{"formula": "beta-silicon nitride", "sg": "P6₃/m, no. 176", "case": "complex formed by a C substitutional on Si and a P substitutional on Si, charge 0, spin 1/2, about C1 symmetry, nucleus: N with 1 P at 1.54 Å and 1 Si at 1.66 Å, 2.51 Å from the atom with the most spin", "xc": "DFT-HSE06", "smallest-magnitude principal value of the ¹⁴N hyperfine tensor [MHz]": 13.7, "nitrogen-14 hyperfine interaction tensor eigenvalue with the middle absolute value [MHz]": 13.7, "largest-magnitude principal component of the nitrogen-14 hyperfine interaction [MHz]": 17.1, "core-polarization correction to the ¹⁴N Fermi-contact hyperfine coupling [MHz]": -0.61}